Na3TeO3F3 [R3] (at 3 GPa) was studied in MACE-MPA-0+D3(BJ) (machine-learned potential) (remark: without LO-TO splitting), where its highest-frequency Γ mode without LO–TO splitting equals 766 cm⁻¹.